Ga2AlN3 (Cm) by revPBE+D3(BJ) (remark: doubtful: it includes the strain energy of another functional's geometry) => E_form -0.87 eV per atom
Pt4GeSi3 (Pm) by DFT-PBE (remark: doubtful: it includes the strain energy of another functional's geometry) => E_form -0.58 eV per atom
tetragonal perovskite SZO by SevenNet-l3i5 (machine-learned potential) => E_form -3.23 eV per atom [measured: SrZrO3 (Pnma): formation enthalpy -422.6 kcal/mol (298 K)]
CuGaS2 (copper gallium disulfide) (P3m1) by DFT (LDA) (remark: doubtful: it includes the strain energy of another functional's geometry) => E_form -0.64 eV per atom
WHfN2 (P-6) by DFT-PBE => E_form -1.09 eV per atom
BeTe3 (P-421m) by DFT-r2SCAN (remark: doubtful: it includes the strain energy of another functional's geometry) => E_form 0.20 eV per atom
CdPbF4 (P4/mmm) by TPSS (remark: doubtful: it includes the strain energy of another functional's geometry) => E_form -2.28 eV per atom
CoRh (P-6m2) by PET-OMat-S (machine-learned potential) => E_form 0.04 eV per atom